1. Bi2WO6 (space group Aea2), at 4 GPa: r2SCAN volumetric change -4.788 %
2. InScN2 (space group P3m1, trigonal), at 4 GPa: r2SCAN volumetric change -2.747 %
3. GeSi7C2 (space group R3m, rhombohedral), at 4 GPa: r2SCAN volumetric change -3.416 %
4. ScMgNO (space group P4/mmm, tetragonal), at 5 GPa: r2SCAN volumetric change -2.479 %
5. HfSSe (space group P3m1), at 8 GPa: r2SCAN+D3(BJ) volumetric change -13.56 %
6. Zr2Hf3S6Se4 (space group P3m1, trigonal), at 2 GPa: r2SCAN+D3(BJ) volumetric change -5.137 %
7. YScIn2N4 (space group R-3m), at 5 GPa: PBEsol volumetric change -2.538 %
8. 2H-YCuO2 (space group P63/mmc), at 2.5 GPa: r2SCAN volumetric change -1.928 %
9. SnIrCa (space group P4/nmm, tetragonal), at 4.5 GPa: r2SCAN volumetric change -5.316 %
10. Cu3Mg3S4Te2 (space group P3m1, trigonal), at 2 GPa: r2SCAN volumetric change -3.250 %
11. SnZnAg2S4 (space group I-4, tetragonal), at 8 GPa: HSE06 volumetric change -10.21 %
12. Ba2AuIn3 (space group Cm), at 8 GPa: r2SCAN volumetric change -14.86 %
13. Al4PAs2Sb (space group R3m, rhombohedral), at 6 GPa: r2SCAN volumetric change -6.895 %
14. Al3Ni4Nb2Ge3 (space group I4/mmm, tetragonal), at 10 GPa: r2SCAN volumetric change -5.212 %
15. GaZn2LiS4 (space group I-42m, tetragonal), at 5 GPa: r2SCAN volumetric change -6.603 %
16. HgZn4Te5 (space group R3m), at 1.5 GPa: HSE06 volumetric change -3.013 %